DFT results

r2SCAN predicts that Be-doped Si (Fd-3m, 7.7×10²⁰ cm⁻³, 1.56 at.% substitutional Be) (periodic array of neutral dopants, at the undoped r2SCAN lattice) has a mean linear eigenstrain of the cell of -0.174 % and a linear lattice dilation per unit dopant density of -2.24 Å³.
HSE06 predicts that Y on Zr's site next to interstitial H in HfZrO4 in Pc (polar orthorhombic phase, Hf and Zr in alternate (001) planes, charge -1, spin 1/2, about C1 symmetry, nucleus: Zr with 7 O at 2.04 to 2.31 Å, 3.55 Å from the atom with the most spin) (remark: hardly checked against measurements for such a metal; this charge is never the stable one; much of the isotropic part may be the PAW potential's error; the isotropic part is numerically unsure by about 3 MHz; the orbital term is left out, and may be large; the isotropic part lacks core polarization) has a ⁹¹Zr hyperfine interaction tensor eigenvalue closest to zero of -9.20 MHz, an intermediate-magnitude principal value of the ⁹¹Zr hyperfine tensor of -10.3 MHz and an A(⁹¹Zr) principal value (largest in magnitude) of -11.9 MHz.
r2SCAN predicts that Al$_{3}$Ru$_{2}$ in I4/mmm (Os2Al3-type structure, in shear on (110) along [1-10], other stresses relaxed) has a lowest vibrational frequency of a small supercell strained 17.5% in shear (rigid translations removed, imaginary shown as negative) of 2.86 THz.
r2SCAN predicts that cubic BN (F-43m) with Be on 1.56% of the B sites (1.3×10²¹ cm⁻³) (periodic array of neutral dopants, at the undoped r2SCAN lattice, no spin-orbit coupling) (remark: the same calculation in HSE06 missed its lab check) has an optical (conductivity) effective mass of holes of 0.766 m0 and an ω$_{p}$ (unscreened) of 1.55 eV.